First-principles data

According to vdW-DF-cx, tetragonal Nb<sub>3</sub>Te<sub>2</sub> [I4/mmm, #139] has an energy per unit area required to peel a layer from the bulk of 31.4 meV/Å^2.

According to r²SCAN+rVV10, rhombohedral Li<sub>4</sub>F<sub>3</sub> [R-3m, #166] has an energy per unit area required to peel a layer from the bulk of 135.1 meV/Å^2.